r2SCAN+D4 predicts that the (100) surface of Al5P2As3 (C2) (13.3 Å film) has a calculated minimum direct energy gap of 0.800 eV. MS-B86bl gives a sheet of ReSeTe (P-1) (2 layers) a calculated minimum direct energy gap of 1.258 eV. HSE06 hybrid DFT predicts that a nanosheet of TlCuS (P4/nmm) (2-layer stack) has a calculated minimum direct energy gap of 1.538 eV. r2SCAN+D3(BJ) predicts that a nanosheet of WMoS₃Te (Cm) (1 ML) has a calculated minimum direct energy gap of 1.556 eV. HSE06 hybrid DFT predicts that delafossite ScAgO₂(112̄0) (R3̄m) (t_film = 9.6 Å) has a calculated minimum direct energy gap of 3.679 eV. PBEsol+D3(BJ)-ATM predicts that Ca2SiS4 (Fddd) has a calculated minimum direct energy gap of 2.583 eV. HSEsol gives In₃GaAl₂N₆(100) (C2) (t_film = 5.0 Å) a calculated minimum direct energy gap of 1.739 eV. HSE06 hybrid DFT predicts that PbCd2ZnSe4 (Cm) has a calculated minimum direct energy gap of 1.940 eV. r2SCAN meta-GGA gives Rb₂GeClBr₃(100) (Immm) (t_film = 10.3 Å) a calculated minimum direct energy gap of 1.727 eV. r2SCAN meta-GGA predicts that the (010) surface of BeZnTe2 (Cm) (4.1 Å film) has a calculated minimum direct energy gap of 3.075 eV. r2SCAN meta-GGA predicts that CsYbI₃(001) (Pnma) (t_film = 4.2 Å) has a calculated minimum direct energy gap of 0.917 eV. HSEsol gives wolframite InTaO₄(001) (t_film = 7.8 Å) a calculated minimum direct energy gap of 4.224 eV. HSE06 hybrid DFT predicts that KLi₂AsBr₆ (R3̄) has a calculated minimum direct energy gap of 4.094 eV. DFT (PBEsol) gives KZnSb (P-6m2) a calculated minimum direct energy gap of 0.615 eV. N12-SX predicts that 2H-CuAlO₂(101̄0) (P6₃/mmc) (t_film = 12.3 Å) has a calculated minimum direct energy gap of 3.449 eV. mTASK gives CaAl₂Te₄(100) (I422) (t_film = 4.0 Å) a calculated minimum direct energy gap of 3.757 eV. DFT-LDA predicts that the (110) surface of HfO2 (Pca21) (10.9 Å film) has a calculated minimum direct energy gap of 4.051 eV. As measured, bulk HfO2 (phase not stated) has a smallest direct gap of 5.9 eV. r2SCAN+rVV10 gives AlAsO₄(100) (Cmmm) (t_film = 6.0 Å) a calculated minimum direct energy gap of 0.388 eV. DFT (PBEsol) predicts that Rb₂CaBr₄(010) (C2/m) (t_film = 10.8 Å) has a calculated minimum direct energy gap of 3.698 eV. HSE12+SOC predicts that MgOsO₄ (Cmmm) has a calculated minimum direct energy gap of 2.329 eV. HISS+SOC gives Cd2HgO3 (R-3m) a calculated minimum direct energy gap of 2.404 eV. HSE06 hybrid DFT predicts that Mg₂Pb₂Se₃Te (P1) has a calculated minimum direct energy gap of 1.966 eV. HSE06 hybrid DFT gives Ba₃Se₂Po(101̄0) (P3̄m1) (t_film = 4.1 Å) a calculated minimum direct energy gap of 1.834 eV. HISS gives SrAu₂SiSe₄(010) (I222) (t_film = 15.4 Å) a calculated minimum direct energy gap of 2.412 eV.